First-principles data

Within DD-PBE0 on HSE06 geometries, Ta at the Zr position complexed with Cl at the O position in m-O₂Zr (charge +1, spin 1/2, on the O site with 3 Zr at a mean 2.09 Å, about C1 symmetry, nucleus: Zr with 7 O at 2.05 to 2.26 Å, 3.49 Å from the atom with the most spin) (remark: hardly checked against measurements for such a metal; the isotropic part is numerically unsure by about 3 MHz; the isotropic part lacks core polarization) is found to have a ⁹¹Zr Fermi contact term A_iso of -8.03 MHz.